LiNbO3 (Cmcm, orthorhombic) by HSE06@PBE → computed direct gap Eg,dir 5.366 eV [experimental value: LiNbO3 (R3c): smallest direct gap 3.8 eV (single crystal, optical absorption)]
SnO2 (Fd-3m, cubic) by WC → computed direct gap Eg,dir 1.382 eV [experimental value: SnO2 (P42/mnm): band gap 3.6 eV (bulk)]
InGa4AlP6 (P3m1, trigonal), on the lattice of InGa4AlAs6 by r2SCANh → computed direct gap Eg,dir 1.516 eV
Si2GeO6 (C2), +3.6% biaxial strain in the (001) plane, other dimensions held by PBE+D3 → computed direct gap Eg,dir 4.645 eV
Al2O3 (R-3, rhombohedral) by mBJ → computed direct gap Eg,dir 7.520 eV [experimental value: Al2O3 (α, R-3c): band gap 8.8 eV (300 K)]
ordered Y2Hf0.5Zr0.5SiO7 (Cm, monoclinic) by HSEsol → computed direct gap Eg,dir 6.329 eV
ordered Sn0.25Ge0.25Si0.5O2 (Cmm2, orthorhombic), -1% biaxial strain in the (001) plane by HSE06@PBE → computed direct gap Eg,dir 4.590 eV
CdSn2GeO4 (Cm, monoclinic), on the lattice of MgSn2GeO4 by rev-vdW-DF2 → computed direct gap Eg,dir 1.463 eV